Calculated properties

formula	case	method	remark	result
bare anatase TiO2(101)	surface Ti atom (bonded to 5 O, and to Cl of the adsorbate; 0.8 Å below the adsorbate-free surface's top heavy atom; one of 2 alike) beside reacted SiCl4 (split into Cl3Si (on O and Ti) and Cl (on Ti)), coverage 0.86 per nm²	r2SCAN ΔSCF on r2SCAN+rVV10 geometries	its lab check passed, but had no case like this; other products may be lower; less sure for a transition metal in a compound	Ti 2p3/2 BE shift from the substrate signal -0.18 eV; initial-state contribution to the Ti 2p3/2 core-level shift relative to the substrate peak -0.37 eV; Ti 2p3/2 final-state shift vs. the substrate line 0.19 eV
pristine (001) facet of C54-type TiSi2	surface Ti atom (bonded to H and 8 Si; level with the adsorbate-free surface's top heavy atom) beside intact adsorbed SiH3(NiPr2), areal coverage of 0.64 per square nanometer	r2SCAN ΔSCF on r2SCAN+rVV10 geometries	its lab check passed, but had no case like this; the thin slab distorts; the surface is metastable, as it has a lower form; a bond of the surface opens	Ti 2p3/2 BE shift from the substrate signal 0.46 eV; initial-state contribution to the Ti 2p3/2 core-level shift relative to the substrate peak 0.69 eV; Ti 2p3/2 final-state shift vs. the substrate line -0.23 eV
pristine TiN (100) facet	surface Ti atom (bonded to 5 N, and to P of the adsorbate; 0.1 Å below the adsorbate-free surface's top heavy atom) beside reacted PCl3 (split into Cl2P (on Ti) and Cl (on Ti)), areal coverage of 0.86 per square nanometer	RPBE ΔSCF on r2SCAN+rVV10 geometries	its lab check passed, but had no case like this; other products may be lower	Ti 2p3/2 BE shift from the substrate signal -0.01 eV
uncovered (110) face of tungsten	Ti atom (in I3Ti; bonded to 3 I, and to 4 W of the surface) of reacted TiI4 (split into I3Ti (on W) and I (on W)), areal coverage of 0.88 per square nanometer	RPBE ΔSCF on r2SCAN+rVV10 geometries	not checked against measurements; other products may be lower; less sure for a transition metal in a compound	core-level Ti 2p3/2 binding-energy shift (relative to Ti bonded to 4 I in gaseous titanium tetraiodide, after adding the adsorbate-free surface's work function) -4.03 eV
Si(100)-(2×1), with one OH and one H on each dimer, and every OH on the same side of the row	Ti atom (bonded to 4 Br, and to O of the surface) of intact adsorbed TiBr4, coverage 0.85 per nm²	r2SCAN ΔSCF on r2SCAN+rVV10 geometries	not checked against measurements; the surface is metastable, as it has a lower form; less sure, as electrons probably drifted into a level that the hole pulls down; less sure for a transition metal in a compound	ΔE_B(Ti 2p3/2) relative to Ti bound to 4 Br in TiBr4(g) -2.80 eV; Ti 2p3/2 final-state shift (screening part only) vs. Ti bonded to 4 Br in TiBr4(g) -2.43 eV